Calculated properties

crystal; system; functional; remark; distance between the attacked W and the leaving O [angstrom]; r(W_attacked–Cl_molecule) [angstrom]; Cl(molecule)–H(transferred) distance [angstrom]; distance between the leaving-group oxygen and the transferring hydrogen [angstrom]
WO3 glass; reaction W-O + HCl → W-Cl + H-O of one molecule with one W-O bond, reacted configuration for one typical 1.93 Å bond, starting first shell of attacked W: 6 O, of departing O: 2 W, starting angle at O 109°; r²SCAN+rVV10; "a learned potential made the glass; its cells are open ones, with large voids; the attacked bond doesn't fully break"; 2.10; 2.36; 2.49; 0.98